DFT results

ZrBr2 (Fm-3m, #225) by r2SCAN => calculated VBM–CBM gap 0.0 eV
Pt3Ni3Sn2 (P-4m2) by vdW-DF-cx => calculated VBM–CBM gap 0.0 eV
Al3PAsSb (P3m1, #156), +1.5% shear strain between [0001] and [11-20] by AM05 => calculated VBM–CBM gap 0.5 eV
diamond cubic Si (Fd-3m) by HSE03 => calculated VBM–CBM gap 1.0 eV; vs experiment: band gap 1.1 eV (bulk)
Sc2InGaN4 (Cmmm, #65) by r2SCAN0 => calculated VBM–CBM gap 2.4 eV
WTe2, sheet by LAK => calculated VBM–CBM gap 1.1 eV
cubic perovskite AgMgF3 (Pm-3m) by PW91 => calculated VBM–CBM gap 2.1 eV
ordered Sc0.5In0.5N (R-3m, #166), +2% biaxial strain in the (10-10) plane by PBE => calculated VBM–CBM gap 1.5 eV
TiPtGe (F-43m, #216), on the lattice of HfPtGe by HSEsol => calculated VBM–CBM gap 1.5 eV
Cs2YAgCl6 (Fm-3m, #225), +1% biaxial strain in the (001) plane by PBEsol => calculated VBM–CBM gap 3.6 eV
PbFBr (P4/nmm) by LDA+SOC => calculated VBM–CBM gap 2.2 eV
Ti2W3CN4 (P3m1, #156), -1.5% biaxial strain in the (0001) plane, other dimensions held by revPBE => calculated VBM–CBM gap 0.0 eV